At the GGA-PBEsol level, monoclinic Ba₂SnGeO₆ [P2₁, #4] shows a total (electronic + ionic) dielectric constant of 11.8.
At the GGA-PBEsol level, rhombohedral RbBiTe₂ [R3̄m, #166] (remark: doubtful) shows a total (electronic + ionic) dielectric constant of 28.2.
At the r²SCAN level, cubic BaIn₂O₄ [Fd3̄m, #227] (at 3 GPa) shows a total (electronic + ionic) dielectric constant of 10.2.
At the r²SCAN level, hexagonal RbIBr₂ [P6₃/mmc, #194] shows a total (electronic + ionic) dielectric constant of 5.4.